DFT results

Task: estimate the PBEsol+DMFT result for Ti-site vanadium in Ba2TiFeO6 in Fm-3m, cubic (on 1 of 4 sublattice sites).
Answer: maximum PM-phase persistent d-shell moment 4.368 μB and largest equal-time local magnetic moment of any d shell 4.439 μB

Task: estimate the PBEsol+DMFT result for V substituting for Mn in MnCoGe in P63/mmc (16.7% V).
Answer: maximum PM-phase persistent d-shell moment 2.826 μB and largest equal-time local magnetic moment of any d shell 3.146 μB

Task: estimate the PBEsol+DMFT result for the (110) surface of ScRuIn in I4mm (4.7 Å film).
Answer: maximum PM-phase persistent d-shell moment 0.139 μB, largest equal-time local magnetic moment of any d shell 1.489 μB and m*/m_band 1.108

Task: estimate the PBEsol+DMFT result for RuNi4 in Immm, orthorhombic.
Answer: maximum PM-phase persistent d-shell moment 0.233 μB, largest equal-time local magnetic moment of any d shell 1.566 μB and m*/m_band 1.742

Task: estimate the PBEsol+DMFT result for Zr2Ni2Sb in P4/mbm.
Answer: maximum PM-phase persistent d-shell moment 0.028 μB, largest equal-time local magnetic moment of any d shell 1.011 μB and m*/m_band 1.074

Task: estimate the PBEsol+DMFT result for TiTaW2 (110) in F-43m, cubic (4.5 Å thick film).
Answer: maximum PM-phase persistent d-shell moment 0.243 μB, largest equal-time local magnetic moment of any d shell 1.618 μB and m*/m_band 1.083

Q: What does PBEsol+DMFT give for the (010) surface of MnZnF4 in P21/c (7.2 Å film) (remark: not the ground state)?
A: The maximum PM-phase persistent d-shell moment is 4.921 μB and the largest equal-time local magnetic moment of any d shell is 4.928 μB.

Task: estimate the PBEsol+DMFT result for V6Ga2C (101) in I4/mmm, tetragonal (8.8 Å thick film).
Answer: maximum PM-phase persistent d-shell moment 0.408 μB, largest equal-time local magnetic moment of any d shell 1.978 μB and m*/m_band 1.393

Q: What does PBEsol+DMFT give for neutral antisite Se on the Ni sublattice (Se_{Ni}) in MnNiSe2 in P-3m1, trigonal (36 atoms/cell)?
A: The maximum PM-phase persistent d-shell moment is 4.201 μB and the largest equal-time local magnetic moment of any d shell is 4.279 μB.

Task: estimate the PBEsol+DMFT result for a neutral Co vacancy (V_{Co}) (site 1 of 2) in Hf4IrCo3 in R-3m, rhombohedral (32 atoms/cell).
Answer: maximum PM-phase persistent d-shell moment 0.800 μB and largest equal-time local magnetic moment of any d shell 1.565 μB

Task: estimate the PBEsol+DMFT result for BaMnP (100) in P4/nmm, tetragonal (9.4 Å thick film).
Answer: maximum PM-phase persistent d-shell moment 2.575 μB and largest equal-time local magnetic moment of any d shell 2.932 μB

Q: What does PBEsol+DMFT give for an ultrathin sheet of WVS4 in Pmma, orthorhombic (2L)?
A: The maximum PM-phase persistent d-shell moment is 0.320 μB, the largest equal-time local magnetic moment of any d shell is 1.802 μB and the m*/m_band is 1.234.

Task: estimate the PBEsol+DMFT result for the (001) surface of IrCo in I41/amd (7.4 Å film).
Answer: maximum PM-phase persistent d-shell moment 0.948 μB, largest equal-time local magnetic moment of any d shell 1.699 μB and m*/m_band 1.800

Q: What does PBEsol+DMFT give for Heusler TiFe2Al (110) (6.1 Å thick film)?
A: The maximum PM-phase persistent d-shell moment is 0.842 μB, the largest equal-time local magnetic moment of any d shell is 1.922 μB and the m*/m_band is 1.873.

Q: What does PBEsol+DMFT give for Ge-site Si (Si_{Ge}) in Co3Ga2Ge in Cmmm, orthorhombic (on 1 of 4 sublattice sites)?
A: The maximum PM-phase persistent d-shell moment is 0.310 μB and the largest equal-time local magnetic moment of any d shell is 1.371 μB.

Task: estimate the PBEsol+DMFT result for the (100) surface of Fe3Al2B2 in Cmmm (5.8 Å film).
Answer: maximum PM-phase persistent d-shell moment 2.497 μB and largest equal-time local magnetic moment of any d shell 2.682 μB

Task: estimate the PBEsol+DMFT result for the (110) surface of NiCuTe in F-43m (6.1 Å film).
Answer: maximum PM-phase persistent d-shell moment 0.178 μB, largest equal-time local magnetic moment of any d shell 0.948 μB and m*/m_band 1.407

Q: What does PBEsol+DMFT give for Ti5Te4 in I4/m, tetragonal?
A: The maximum PM-phase persistent d-shell moment is 0.243 μB, the largest equal-time local magnetic moment of any d shell is 1.705 μB and the m*/m_band is 1.295.

Q: What does PBEsol+DMFT give for FeCo3Ni2 in C2/m?
A: The maximum PM-phase persistent d-shell moment is 2.049 μB and the largest equal-time local magnetic moment of any d shell is 2.496 μB.

Q: What does PBEsol+DMFT give for BaLaNiRuO6 in I-4?
A: The maximum PM-phase persistent d-shell moment is 2.447 μB and the largest equal-time local magnetic moment of any d shell is 2.744 μB.

Q: What does PBEsol+DMFT give for TiCoNi2Si2 in P21/m, monoclinic?
A: The maximum PM-phase persistent d-shell moment is 0.186 μB and the largest equal-time local magnetic moment of any d shell is 1.621 μB.

Q: What does PBEsol+DMFT give for Fe-site Ag (Ag_{Fe}) (next to 8 Fe) in D03 Fe3Al (on 1 of 24 sublattice sites)?
A: The maximum PM-phase persistent d-shell moment is 2.322 μB and the largest equal-time local magnetic moment of any d shell is 2.616 μB.

Task: estimate the PBEsol+DMFT result for Fe3Co3Ga2 in Pmmm, orthorhombic.
Answer: maximum PM-phase persistent d-shell moment 2.461 μB and largest equal-time local magnetic moment of any d shell 2.698 μB

Task: estimate the PBEsol+DMFT result for Ti8C2N in C2/m.
Answer: maximum PM-phase persistent d-shell moment 0.132 μB, largest equal-time local magnetic moment of any d shell 1.603 μB and m*/m_band 1.204

Q: What does PBEsol+DMFT give for Cr-site Mo (Mo_{Cr}) in HfCrAl6 in P4/mmm, tetragonal (on 1 of 4 sublattice sites)?
A: The maximum PM-phase persistent d-shell moment is 2.290 μB and the largest equal-time local magnetic moment of any d shell is 2.848 μB.

Task: estimate the PBEsol+DMFT result for HfNbTi2O8 in Cmmm, orthorhombic.
Answer: maximum PM-phase persistent d-shell moment 0.655 μB, largest equal-time local magnetic moment of any d shell 1.495 μB and m*/m_band 2.123

Task: estimate the PBEsol+DMFT result for MoF5 in C2/c, monoclinic.
Answer: maximum PM-phase persistent d-shell moment 0.913 μB and largest equal-time local magnetic moment of any d shell 1.505 μB

Task: estimate the PBEsol+DMFT result for ZrTiCSe in P63mc.
Answer: maximum PM-phase persistent d-shell moment 0.084 μB and largest equal-time local magnetic moment of any d shell 1.549 μB

Task: estimate the PBEsol+DMFT result for Rh5Pt2 in I4/mmm, tetragonal.
Answer: maximum PM-phase persistent d-shell moment 0.165 μB and largest equal-time local magnetic moment of any d shell 1.323 μB

Q: What does PBEsol+DMFT give for the (001) surface of VSn in I4/mmm (7.4 Å film)?
A: The maximum PM-phase persistent d-shell moment is 0.286 μB, the largest equal-time local magnetic moment of any d shell is 1.934 μB and the m*/m_band is 1.275.

Task: estimate the PBEsol+DMFT result for Zn-site Mg (Mg_{Zn}) in Ca3ZnMnO6 in R-3c, rhombohedral (on 1 of 4 sublattice sites) (remark: not the ground state).
Answer: maximum PM-phase persistent d-shell moment 2.945 μB and largest equal-time local magnetic moment of any d shell 3.149 μB

Q: What does PBEsol+DMFT give for ScCo in Pm-3m, cubic?
A: The maximum PM-phase persistent d-shell moment is 0.196 μB, the largest equal-time local magnetic moment of any d shell is 1.359 μB and the m*/m_band is 1.409.